Calculated properties

Within PBE0-D3(BJ)//ωB97X-D3(BJ), gaseous Ta(NtBu)(NEtMe)3 (name: (tert-butylimido)tris(ethylmethylamido)tantalum (TBTEMT)) (remark: not checked against measurements; the ion is at best metastable) is found to have an adiabatic electron affinity (AEA) of -0.39 eV and an anion vertical detachment energy of 0.55 eV. Within RPBE on r2SCAN geometries, the Ge_{Ti} defect in tetragonal Ti2N (P4_2/mnm, no. 136) (remark: not checked against measurements) is found to have a defect formation energy of dissolved Ge, chemical potentials fixed by bulk Ge and bulk Ti of 3.45 eV. the gas-phase dissociative electron attachment e⁻ + InBr3(NCMe) → InBr2(NCMe) + Br⁻ (NCMe: acetonitrile) was studied in PBE0-D3(BJ)//ωB97X-D3(BJ) (remark: not checked against measurements), where its thermodynamic threshold (T = 0 K) equals 0.12 eV. Heusler Cu2ZrAl (Fm-3m) was studied in RPBE + Boltzmann transport (remark: the same calculation in r2SCAN missed its lab check), where its intrinsic (phonon-limited) resistivity ρ at 295 K equals 17.7 μΩ-cm, its intrinsic (phonon-limited) resistivity ρ at 373 K equals 22.6 μΩ-cm and its intrinsic (phonon-limited) resistivity ρ at 673 K equals 40.9 μΩ-cm.